At the hybrid DFT (HSE06) level, InN4Sc3 (P-43m) shows an energy of mixing ΔE_mix (reference states: InN and ScN, both in space group F-43m) of -4.852 meV/atom.